Relaxed structures from a DFT study of HBr adsorbed on Al/Sc-terminated Al3Sc(111) precovered with 8.6 Br per nm²

They can include metastable forms and reference structures, such as a clean host or a free molecule. Learned potentials proposed many of the starting structures, and made any amorphous part.

A slab (Al48Br11HSc16), relaxed in rev-vdW-DF2 with the first 32 atoms held:
76
Lattice="11.5808 0 0 -5.7904 10.0292 0 0 0 25" pbc="T T F"
Sc 0 0 6
Al 2.895 0 6
Sc 5.79 0 6
Al 8.686 0 6
Al -1.448 2.507 6
Al 1.448 2.507 6
Al 4.343 2.507 6
Al 7.238 2.507 6
Sc -2.895 5.015 6
Al 0 5.015 6
Sc 2.895 5.015 6
Al 5.79 5.015 6
Al -4.343 7.522 6
Al -1.448 7.522 6
Al 1.448 7.522 6
Al 4.343 7.522 6
Al 1.448 0.836 8.364
Al 4.343 0.836 8.364
Al 7.238 0.836 8.364
Al 10.133 0.836 8.364
Sc 0 3.343 8.364
Al 2.895 3.343 8.364
Sc 5.79 3.343 8.364
Al 8.686 3.343 8.364
Al -1.448 5.85 8.364
Al 1.448 5.85 8.364
Al 4.343 5.85 8.364
Al 7.238 5.85 8.364
Sc -2.895 8.358 8.364
Al 0 8.358 8.364
Sc 2.895 8.358 8.364
Al 5.79 8.358 8.364
Al 0.007 1.663 10.716
Al -1.479 4.207 10.735
Al 7.255 4.208 10.671
Al 2.945 6.643 10.733
Al -2.895 6.689 10.731
Sc 0.033 6.691 10.709
Sc 5.808 6.686 10.742
Al -4.383 9.206 10.682
Al 1.408 9.214 10.744
Al 4.354 9.222 10.741
Sc 2.877 1.655 10.789
Al 5.8 1.651 10.779
Sc 8.681 1.692 10.79
Al 1.469 4.213 10.76
Al 4.32 4.17 10.755
Al -1.435 9.205 10.771
Al 5.828 4.927 12.94
Al -1.509 7.488 12.936
Al 1.349 2.547 13.011
Al 4.356 2.534 13.034
Al -1.429 2.627 13.017
Al 4.348 7.547 13.035
Al 1.544 7.57 12.979
Al 2.89 9.976 13.017
Al 7.149 2.575 13.09
Al -0.029 5.039 13.056
Al -4.363 7.611 13.114
Al -2.939 9.915 13.081
Sc 11.542 0.04 13.178
Sc 8.64 5.079 13.186
Sc 2.913 5.012 13.313
Sc -0.033 9.993 13.314
Br 0.972 1.478 15.213
Br 9.461 3.53 15.235
Br 4.238 6.499 15.245
Br 0.87 8.189 15.218
Br 3.963 9.89 15.228
Br 6.787 1.555 15.281
Br 3.872 3.23 15.301
Br 0.969 4.966 15.28
Br 7.753 6.557 15.312
Br -1.993 9.752 15.318
H 5.711 3.97 17.017
Br 6.461 4.256 18.215

A slab (Al48Br11HSc16), relaxed in rev-vdW-DF2 with the first 32 atoms held:
76
Lattice="11.5808 0 0 -5.7904 10.0292 0 0 0 25" pbc="T T F"
Sc 0 0 6
Al 2.895 0 6
Sc 5.79 0 6
Al 8.686 0 6
Al -1.448 2.507 6
Al 1.448 2.507 6
Al 4.343 2.507 6
Al 7.238 2.507 6
Sc -2.895 5.015 6
Al 0 5.015 6
Sc 2.895 5.015 6
Al 5.79 5.015 6
Al -4.343 7.522 6
Al -1.448 7.522 6
Al 1.448 7.522 6
Al 4.343 7.522 6
Al 1.448 0.836 8.364
Al 4.343 0.836 8.364
Al 7.238 0.836 8.364
Al 10.133 0.836 8.364
Sc 0 3.343 8.364
Al 2.895 3.343 8.364
Sc 5.79 3.343 8.364
Al 8.686 3.343 8.364
Al -1.448 5.85 8.364
Al 1.448 5.85 8.364
Al 4.343 5.85 8.364
Al 7.238 5.85 8.364
Sc -2.895 8.358 8.364
Al 0 8.358 8.364
Sc 2.895 8.358 8.364
Al 5.79 8.358 8.364
Sc 8.668 1.642 10.706
Al -1.451 4.179 10.725
Al 1.471 4.211 10.685
Al 4.328 4.18 10.712
Al 7.272 4.192 10.74
Al -2.885 6.65 10.667
Sc -0.016 6.673 10.743
Al 2.908 6.663 10.741
Al 1.379 9.174 10.729
Al 4.378 9.223 10.743
Al 5.807 1.639 10.756
Al -0.004 1.661 10.778
Sc 2.885 1.7 10.789
Sc 5.805 6.682 10.789
Al -4.375 9.203 10.776
Al -1.448 9.223 10.758
Al -1.462 2.588 12.944
Al -1.557 7.537 12.926
Al 4.416 2.575 13.017
Al 5.87 4.944 13.016
Al 1.451 7.515 13.033
Al 4.287 7.551 13.01
Al 2.875 9.929 12.972
Al -2.903 10.017 13.033
Al 7.274 2.521 13.051
Al 1.356 2.601 13.087
Al 0.066 4.977 13.109
Al -4.252 7.574 13.098
Sc -2.829 5.026 13.194
Sc 2.935 5.027 13.179
Sc 11.551 0.044 13.317
Sc -0.024 10.021 13.304
Br 9.537 0.15 15.21
Br 3.666 3.419 15.214
Br 6.99 5.068 15.239
Br 3.692 6.654 15.22
Br 0.64 8.152 15.244
Br 3.749 0.022 15.274
Br 6.701 1.693 15.266
Br 0.722 1.876 15.326
Br -1.115 5.159 15.34
Br 6.638 8.386 15.293
H -1.815 3.318 17.06
Br 9.233 2.702 18.25

A slab (Al48Br11HSc16), relaxed in rev-vdW-DF2 with the first 32 atoms held:
76
Lattice="11.5808 0 0 -5.7904 10.0292 0 0 0 25" pbc="T T F"
Sc 0 0 6
Al 2.895 0 6
Sc 5.79 0 6
Al 8.686 0 6
Al -1.448 2.507 6
Al 1.448 2.507 6
Al 4.343 2.507 6
Al 7.238 2.507 6
Sc -2.895 5.015 6
Al 0 5.015 6
Sc 2.895 5.015 6
Al 5.79 5.015 6
Al -4.343 7.522 6
Al -1.448 7.522 6
Al 1.448 7.522 6
Al 4.343 7.522 6
Al 1.448 0.836 8.364
Al 4.343 0.836 8.364
Al 7.238 0.836 8.364
Al 10.133 0.836 8.364
Sc 0 3.343 8.364
Al 2.895 3.343 8.364
Sc 5.79 3.343 8.364
Al 8.686 3.343 8.364
Al -1.448 5.85 8.364
Al 1.448 5.85 8.364
Al 4.343 5.85 8.364
Al 7.238 5.85 8.364
Sc -2.895 8.358 8.364
Al 0 8.358 8.364
Sc 2.895 8.358 8.364
Al 5.79 8.358 8.364
Al 0.05 1.629 10.735
Sc 2.912 1.673 10.745
Al 5.791 1.677 10.731
Sc 8.716 1.678 10.709
Al -1.488 4.2 10.743
Al 1.458 4.207 10.743
Al 4.304 4.19 10.685
Al 2.902 6.677 10.715
Al -1.431 9.224 10.67
Al 1.416 9.223 10.731
Al 7.252 4.19 10.769
Al -2.887 6.665 10.779
Sc -0.006 6.707 10.788
Sc 5.772 6.666 10.788
Al -4.365 9.183 10.758
Al 4.365 9.23 10.758
Al 7.176 2.475 12.938
Al -2.857 9.942 12.942
Al 1.453 2.535 13.041
Al -1.353 2.558 12.978
Al -0.008 4.966 13.016
Al -4.335 7.544 13.031
Al 1.466 7.643 13.009
Al 4.247 7.566 13.003
Al 8.658 0.026 13.054
Al 4.323 2.595 13.122
Al 5.751 4.894 13.097
Al -1.539 7.591 13.089
Sc 5.746 0.062 13.181
Sc 2.858 5.056 13.174
Sc 0.02 0.001 13.312
Sc 8.651 4.983 13.32
Br 1.335 1.498 15.248
Br 9.541 3.187 15.216
Br 1.065 4.884 15.22
Br 3.852 6.523 15.199
Br 0.783 8.539 15.23
Br 4.848 1.504 15.318
Br -1.91 6.586 15.286
Br 6.772 8.265 15.274
Br 3.861 9.996 15.28
Br 6.674 4.754 15.365
H 4.762 4.11 17.207
Br 3.711 3.968 18.18

A slab (Al48Br11HSc16), relaxed in rev-vdW-DF2 with the first 32 atoms held:
76
Lattice="11.5808 0 0 -5.7904 10.0292 0 0 0 25" pbc="T T F"
Sc 0 0 6
Al 2.895 0 6
Sc 5.79 0 6
Al 8.686 0 6
Al -1.448 2.507 6
Al 1.448 2.507 6
Al 4.343 2.507 6
Al 7.238 2.507 6
Sc -2.895 5.015 6
Al 0 5.015 6
Sc 2.895 5.015 6
Al 5.79 5.015 6
Al -4.343 7.522 6
Al -1.448 7.522 6
Al 1.448 7.522 6
Al 4.343 7.522 6
Al 1.448 0.836 8.364
Al 4.343 0.836 8.364
Al 7.238 0.836 8.364
Al 10.133 0.836 8.364
Sc 0 3.343 8.364
Al 2.895 3.343 8.364
Sc 5.79 3.343 8.364
Al 8.686 3.343 8.364
Al -1.448 5.85 8.364
Al 1.448 5.85 8.364
Al 4.343 5.85 8.364
Al 7.238 5.85 8.364
Sc -2.895 8.358 8.364
Al 0 8.358 8.364
Sc 2.895 8.358 8.364
Al 5.79 8.358 8.364
Sc 2.907 1.641 10.709
Al -1.477 4.208 10.684
Al 1.445 4.177 10.732
Al 4.301 4.191 10.734
Al 7.249 4.177 10.714
Al -2.914 6.662 10.74
Sc 0.009 6.671 10.745
Al 2.879 6.657 10.672
Al -4.382 9.219 10.742
Al -1.385 9.172 10.735
Al 5.771 1.635 10.761
Al -0.003 1.656 10.774
Sc 8.691 1.696 10.787
Sc 5.768 6.679 10.789
Al 1.447 9.217 10.76
Al 4.367 9.197 10.776
Al 1.446 2.578 12.939
Al 1.543 7.531 12.945
Al 7.155 2.571 13.012
Al 5.695 4.935 13.014
Al -1.467 7.502 13.038
Al -4.302 7.552 13.009
Al -2.892 9.921 12.976
Al 2.882 10.008 13.03
Al 4.304 2.52 13.056
Al -1.372 2.6 13.085
Al -0.086 4.986 13.121
Al 4.243 7.566 13.09
Sc 2.817 5.022 13.19
Sc 8.631 5.025 13.173
Sc 0.013 0.042 13.322
Sc 0.009 10.013 13.311
Br 2.024 0.157 15.215
Br 7.892 3.43 15.212
Br 4.576 5.083 15.237
Br -3.701 6.661 15.215
Br -0.637 8.129 15.247
Br 7.806 0.034 15.271
Br 4.859 1.693 15.279
Br -0.756 1.865 15.322
Br 1.102 5.07 15.326
Br 4.901 8.396 15.313
H 6.328 8.198 17.511
Br -4.511 8.284 18.742
